Formula, Symmetry, Case, Theory, Remark, Result
Li4UO5, I4/m, "substitutional Ta impurity at the U site (TaU), in the growth that favours it most", r2SCAN with HSE06 band edges, -, formation energy with Fermi level at valence band top (charge 0) 1.39 eV; formation energy with Fermi level at valence band top (charge -1) 2.53 eV
Ta6NbRu, I4/mmm, -, r2SCAN, -, lowest plasmon 14.61 eV
Ba3ZnNb2O9, P-3m1, "substitutional Ti impurity at the Nb site (TiNb), in the growth that favours it most", r2SCAN with HSE06 band edges, -, formation energy with Fermi level at valence band top (charge -1) 2.10 eV
Y3IrO, Cmcm, -, r2SCAN, -, field gradient Vzz (Ir) 18.6 ×10²¹ V/m²; field gradient's asymmetry (Ir) 0.24; quadrupole coupling size (Ir) 368 MHz; highest NQR line (Ir) 186 MHz
La2Ir4AuSb3, P-4m2, recoil-free γ-ray resonance absorption by gold-197, r2SCAN, -, quadrupole splitting (Au) 0.25 mm/s; field gradient Vzz (Au) 2.34 ×10²¹ V/m²; field gradient's asymmetry (Au) 0.00
Ba2Ag2TeSF2, P4mm, -, r2SCAN, -, hole Frohlich coupling 3.37; hole polaron binding 96 meV
CaYAuSi3, Fmmm, -, r2SCAN, -, lowest plasmon 14.07 eV
apatite-type Sr10(PO4)6S, -, "neutral S vacancy (VS), S-rich", r2SCAN, -, defect formation energy 4.6 eV
MnSiS4, C2/m, -, r2SCAN + spin-orbit coupling, -, "orbital moments (spins along b, Mn) 0.005 μB; orbital moments (spins along [0.30 0 1], Mn) 0.004 μB"
Sm3DyHo4, Pmn2_1, -, r2SCAN, -, energy above hull 13 meV/atom
Ca2MnPt3Si4, P-4m2, -, r2SCAN, -, field gradient's asymmetry (Mn) 0.30
WO3, P2_1/c, "substitutional Cl impurity at the O site (ClO), site 4e at 0.25 0.18 0.49, in the growth that favours it most", r2SCAN with HSE06 band edges, further charges may be stable, formation energy with Fermi level in mid gap -0.09 eV